Simulation summary

Formula, Symmetry, Functional, Remark, Energy of mixing from Ga4C and Al4C in the R-3m structure [meV/atom]
Al4Ga8C3, C2, PBE+D3, doubtful: it includes the strain energy of another functional's geometry, -23.58